Simulation summary

formula & space group & system & functional & energy relative to the unstrained cell [meV/atom] & uniaxial stress, positive in tension [GPa] \\
\hline
Co2NiSi6 & P-3m1 & -2.4% uniaxial strain along [0001] & MACE-MPA-0 (machine-learned potential) & 6.494 & -6.796 \\